crystal  space group  system  method  result
Ti$_2$Si$_2$O$_7$  P$\bar{1}$  -  r²SCAN+U  theoretical band gap 2.08 eV
Zn$_3$CdAs$_4$O$_{14}$  P2$_1$  -  r2SCAN  volume 12.7 Å³/atom
Ti$_4$Pt$_2$N$_3$  P$\bar{3}$m1  -  r2SCAN  energy of formation -1.53 eV/atom
Re$_3$Nb$_2$Ta(010)  Cmmm  -  r2SCAN  surface energy 3.25 J/m2
BiHg$_4$Ni$_{16}$Fe$_9$  P4/mmm  -  r2SCAN  theoretical band gap 0.00 eV
GaIn$_2$As$_3$  P3m1  -  r²SCAN+rVV10  net moment 0.00 μB/atom
Mn$_6$TaSi$_6$  P6/mmm  -  r2SCAN  net moment 0.00 μB/atom
V$_4$GaTe$_4$Se$_4$  F$\bar{4}$3m  -  r²SCAN+rVV10  largest atomic moment 1.31 μB; magnetisation 0.19 T; lead of parallel spins over the best other order 10 meV per magnetic atom
LiMgGaTe3  I-42d  -  r²SCAN+rVV10  density 4.35 g/cm³; energy above competing phases 12 meV/atom; cohesive energy 3.14 eV/atom
BiCoTi  F$\bar{4}$3m  -  r2SCAN  energy of formation -0.27 eV/atom
Nb$_5$TaK$_6$O$_{18}$  Pmm2  -  HSE06  theoretical band gap 2.98 eV
Al$_2$ReSi  P4$_2$/mnm  -  r²SCAN+rVV10  volume 17.6 Å³/atom
IrSnO$_4$  Cmmm  -  r2SCAN  bulk modulus 237 GPa
TiW7As2  Pmma  -  r2SCAN  bulk modulus 148 GPa
AuNa$_5$O$_3$  Ibam  -  r2SCAN  shear modulus 30 GPa; Young's modulus 76 GPa
Zr$_7$LaSr$_{16}$O$_{32}$  P$\bar{1}$  -  r²SCAN0  volume 15.6 Å³/atom
alpha-Ta$_2$SrO$_6$(201)  -  -  band alignment (HSE06, as a correction to r²SCAN)  barrier for electrons from cubic SiC by HSE06 1.96 eV; barrier for holes from cubic SiC by HSE06 0.64 eV; limiting barrier from cubic SiC by HSE06 at the most stable face 0.64 eV
Be$_3$CsSi$_5$P$_9$  P222$_1$  -  r²SCAN+rVV10  net moment 0.00 μB/atom
U$_2$KS$_2$F$_4$(110)  I4/mmm  -  r2SCAN  ionization energy 3.86 eV
full-Heusler AlTaFe$_2$  -  C in an interstitial position  r2SCAN  volume that one added C atom takes up 10.9 Å³; change of the cell's net moment with one C atom added 2 μB
Ge$_2$MoN$_4$  R3m  -  r2SCAN  energy of the cheapest swap of two unlike atoms 6.88 eV
Zr$_7$Ba$_6$CsO$_{21}$  R$\bar{3}$  -  PBEsol  shear modulus 91 GPa; Young's modulus 230 GPa
CO$_2$TeF$_6$(011)  P$\bar{1}$  -  r²SCAN+rVV10  surface energy 0.12 J/m2
GaRh$_2$As  P2$_1$  -  r²SCAN+rVV10  net moment 0.00 μB/atom